Formula, Space group, System, Functional, Defect formation energy [eV]
NiPd3Si4, "Pm, no. 6", "neutral Pd vacancy, palladium chemical potential at its upper limit", r2SCAN meta-GGA, 1.98
ScPdSn, F-43m, "neutral Sn vacancy, Sn-rich", r2SCAN meta-GGA, 2.75
NiV4S8, "C2/m, no. 12", "neutral vanadium vacancy, vanadium chemical potential at its upper limit", r2SCAN meta-GGA, 4.20
YAlN2, "Pnma, no. 62", "neutral N vacancy, nitrogen chemical potential at its upper limit", r2SCAN meta-GGA, 3.61
CsCuWTe4, "I-4, no. 82", "neutral Cu vacancy, copper chemical potential at its upper limit", r2SCAN+rVV10, 1.17
Y4As2Se3, C2/m, "neutral Se vacancy, Se-rich", r2SCAN meta-GGA, 3.60
RhCu7Al6, P3m1, "neutral Cu vacancy, Cu-rich", r2SCAN meta-GGA, 0.28
LiIn4Al3As6Te2, "P-4m2, no. 115", "neutral Te vacancy, tellurium chemical potential at its upper limit", r2SCAN+rVV10, 1.60